{"formula": "tetragonal PbTiO3", "sg": "P4mm, tetragonal", "case": "S_O, Wyckoff 1b site with 1 Ti neighbours, mean distance 1.76 Å, under the most favourable growth conditions, Δμ_S = -0.68 eV and Δμ_O = -2.04 eV relative to the elemental phases", "xc": "r2SCAN with HSE06 band edges", "remark": "not checked against measurements", "defect formation enthalpy with the Fermi energy at midgap [eV]": 1.81}